When the (010) face of lanthanum iron aluminum carbide La2Fe2Al2C [C2/m] (6.3 Å film) is calculated with r2SCAN+rVV10, the work function is 3.7 eV.
We ran hybrid DFT (HSE06) on the (11-20) surface of Mn2IrN [P-6m2] (11.9 Å film) (remark: doubtful: the result may owe much to the strain of another method's geometry) and found that its work function is 3.9 eV.
When the (101) surface of Sc2Rh4Pt2B [I4/mmm] (18.4 Å film) is calculated with HISS, the work function is 4.7 eV.
When a film, in (100) orientation, of technetium phosphide Tc2P3 (about 10 Å thick, with As for the outermost P) is calculated with SCAN+rVV10, the work function is 5.0 eV.
When the (101) face of Sc-Co compound Sc4Co [I4/m] (5.9 Å film) is calculated with DFT (r2SCAN), the work function is 3.2 eV.
We ran DFT (r2SCAN) on the (11-20) surface of Ba2NiCu [R3m] (6.4 Å film) and found that its work function is 2.4 eV.
We ran rev-vdW-DF2 on Y3AsS2 (100) [Immm] (7.9 Å film) and found that its work function is 3.3 eV.
We ran vdW-DF-cx on a neutral S-on-P antisite defect in a sheet of AlPSiS (48-atom cell) (remark: doubtful: the cell's symmetry or starting geometry may have kept it from a lower structure) and found that its work function is 4.4 eV.
When the (110) face of lanthanum indium germanide La3InGe [Fmmm] (11.6 Å film) is calculated with DFT-PBEsol, the work function is 3.1 eV.
When the (10-10) face of zirconium platinum silicide ZrPtSi [P-62m] (3.8 Å film) is calculated with N12 (remark: doubtful), the work function is 4.5 eV.
When the (10-10) face of ytterbium gold indium germanide Yb3AuIn3Ge2 [P-62m] (6.3 Å film) is calculated with DFT (r2SCAN), the work function is 3.6 eV.
When the (100) face of Hf-Pd-Cu compound HfPd5Cu2 [I4/mmm] (8.0 Å film) is calculated with DFT-PBEsol, the work function is 4.6 eV.
When the (110) face of Ni-Au compound NiAu4 [I4/m] (8.9 Å film) is calculated with DFT-PBEsol, the work function is 5.2 eV.
We ran DFT-PBEsol on a film, in (110) orientation, of La-Ag-Cu compound LaAgCu (about 8 Å thick (on the ordered crystal's own axes), with Lu for the outermost La) and found that its work function is 3.1 eV.
We ran DFT (r2SCAN) on Heusler InNi2Zr (110) [Fm-3m] (6.6 Å film) and found that its work function is 4.0 eV.
When the (110) surface of MgNbCo2 [Fm-3m] (10.6 Å film) is calculated with HISS (remark: doubtful), the work function is 4.4 eV.
We ran HSEsol on the (111) surface of RhNi3 [Pm-3m] (8.2 Å film) (remark: doubtful) and found that its work function is 4.4 eV.
When the (001) face of Nb-Mo compound NbMo2 [I4/mmm] (19.1 Å film) is calculated with DFT (LDA), the work function is 4.2 eV.
We ran DFT (r2SCAN) on the (101) face of Rh-Sn compound RhSn2 [I4/mcm] (4.2 Å film) and found that its work function is 4.6 eV.
When the (010) face of titanium sulfide Ti3S [Cmcm] (9.2 Å film) is calculated with HSE12, the work function is 4.0 eV.
We ran hybrid DFT (HSE06) on L12 SnPt3 (111) [Pm-3m] (6.9 Å film) and found that its work function is 5.1 eV.
When the (11-20) face of Ti-Co-Al compound TiCo2Al2 [R3m] (8.2 Å film) is calculated with BLYP, the work function is 3.3 eV.
We ran DFT-PBEsol on the (001) face of Nb-Pt-Pd compound NbPt2Pd6 [C2/m] (17.7 Å film) and found that its work function is 5.1 eV.
When the (110) face of Zr-Ir-Ni-Al compound ZrIrNiAl [F-43m] (8.8 Å film) is calculated with DFT-PBEsol, the work function is 4.1 eV.
We ran DFT-PBEsol on the (100) face of Ca-Au-Bi compound CaAuBi2 [I4/mmm] (7.0 Å film) and found that its work function is 3.8 eV.
When the (10-10) surface of CrRh5 [P-62m] (8.0 Å film) is calculated with HSE12s, the work function is 4.1 eV.
We ran r2SCAN+SOC on the (010) face of Ba-Mg-In compound Ba6Mg2In [Fmmm] (14.9 Å film) and found that its work function is 2.4 eV.
When the (110) face of Rh-Co-Al compound RhCoAl2 [Fm-3m] (4.1 Å film) is calculated with MS-B86bl, the work function is 4.7 eV.
When the (11-20) surface of Sr2PdAl [R3m] (8.7 Å film) is calculated with DFT (r2SCAN), the work function is 2.9 eV.
We ran DFT-PBEsol on the (110) face of Y-Co-Zn compound Y2CoZn [P4/mmm] (9.6 Å film) and found that its work function is 3.4 eV.
When the (101) face of La-Ag-In compound La5AgIn4 [P4/mmm] (10.9 Å film) is calculated with r2SCAN+SOC, the work function is 3.6 eV.
When an isolated sheet of iron cobalt telluride FeCoTe4 [P2/m] (1 layer) is calculated with HSE12 (remark: doubtful: this k-mesh is coarse for a metal), the work function is 5.1 eV.